First-principles data

soda ash (C2/m, #12) by DFT-r2SCAN -> electronic permittivity 2.27, lowest optical vibration -56 cm⁻¹, highest vibration at Γ, with the longitudinal shift 1569 cm⁻¹
SrPoO3 (Pnma, #62) by HSE06 with spin-orbit coupling -> band gap by HSE06 with spin-orbit coupling 0.66 eV, inversion energy by HSE06 (negative if inverted) -0.68 eV, topological band gap by HSE06 0.66 eV